Simulation summary

compound; symmetry; functional; phonon-limited electron mean free path at room temperature [nm]; ρ_ph(300 K) [micro-ohm cm]
Fe4CoSiB2; I4/mcm; phonons alone in PBEsol, with the spins held in order, at 300 K; 2.84; 72.81